Within PBEsol, the band of the Si-H stretch of SiH bonded to Ge and two Si (one mode per cell) beside the reacting site before the step SiH3CH3(g) → SiH2CH3* + H* (at two bonded surface atoms (bare Ge and bare Ge)) on otherwise H-covered Si(110) (1.3 nm² cell) (remark: not checked against measurements) is found to have an out-of-plane IR intensity per cell of 8.6 km/mol.
The band of the O-H stretch of hydrogen-bonded OH bonded to two Hf (one mode per cell) at the reacting site before the step O-H* + O-HfCl3* → (O)2HfCl2* + HCl (earlier: HfCl4 binds at O-H and loses Cl as HCl) on amorphous HfO2 with 6.7 OH per nm² (1.2 nm² cell) was studied in PBEsol (remark: not checked against measurements; one small patch, and a learned potential made the glass), where its out-of-plane IR intensity per cell equals 300 km/mol.
Within PBEsol, the band of the scissor of NH2 bonded to Si (2 modes per cell) at the reacting site after the step N-H* + Si(nPr)(OMe)3 → N-Si(nPr)(OMe)2* + MeOH on β-Si3N4(0001) with 6.0 NH2/nm² and 6.0 NH/nm² (1.5 nm² supercell) (remark: not checked against measurements; the product may have lower forms; rough, from few k-points) is found to have an IR intensity per cell summed over both in-plane directions of 9.5 km/mol.
Within rev-vdW-DF2, the band of the C-H stretch of CH bonded to two C and Hf (5 modes per cell) at the reacting site after the step O-H* + (O)2Hf(C5H5)(NMe2)* → (O)3Hf(C5H5)* + HNMe2 (earlier: HfCp(NMe2)3 binds at O-H and loses NMe2 as HNMe2, then the grafted group loses NMe2 as HNMe2 to another O-H) on a-SiO2 surface at a coverage of 4.1 OH/nm² (1.5 nm² supercell) (remark: not checked against measurements; one small patch, and a learned potential made the glass; the product may have lower forms) is found to have an out-of-plane IR intensity per cell of 0.2 km/mol.